r²SCAN molecular dynamics predicts that one impact of a neutral 50 eV Ar atom on p(2×2)-reconstructed clean Si(100) with buckled dimers (incident at 75° from the normal, on a line that passes 0.90 Å from Si at the top and 1.96 Å from Si 0.7 Å below the top, slab at 0 K, depths below the host's highest atom, negative above it) (remark: one trajectory, not a mean) has an E_kin,proj(t = 26 fs) of 49.80 eV, an E_kin,proj(t = 30.2 fs) of 49.89 eV, an E_kin,proj(t = 51.2 fs) of 48.61 eV, an E_kin,proj(t = 61.8 fs) of 37.75 eV, an E_kin,proj(t = 69.6 fs) of 37.46 eV and an E_kin,proj(t = 88.8 fs) of 37.61 eV.
r²SCAN molecular dynamics gives one impact of a neutral 15 eV Ar atom on pristine W(110) (target at 0 K, bombarded at normal incidence, line of incidence 0.87 Å from W in the surface plane and 0.84 Å from W 2.1 Å beneath it, depth zero at the highest host atom, negative on the vacuum side) (remark: one trajectory, not a mean) an E_kin,proj(t = 1.3 fs) of 15.02 eV, an E_kin,proj(t = 8.9 fs) of 14.98 eV, an E_kin,proj(t = 16.6 fs) of 14.77 eV, an E_kin,proj(t = 24.4 fs) of 13.76 eV, an E_kin,proj(t = 32.9 fs) of 7.66 eV and an E_kin,proj(t = 37 fs) of 3.21 eV.
r²SCAN molecular dynamics gives one impact of a neutral 4 eV Xe atom on bare Pt(111) (incident at 45° from the normal, on a line that passes 0.94 Å from Pt at the top and 1.90 Å from Pt at the top, slab at 0 K, depths below the host's highest atom, negative above it) (remark: the total energy wasn't well conserved; one trajectory, not a mean) an E_kin,proj(t = 1.3 fs) of 4.07 eV, an E_kin,proj(t = 27.2 fs) of 4.10 eV, an E_kin,proj(t = 53.6 fs) of 4.12 eV, an E_kin,proj(t = 80.1 fs) of 4.05 eV, an E_kin,proj(t = 107.3 fs) of 3.42 eV and an E_kin,proj(t = 125.1 fs) of 2.71 eV.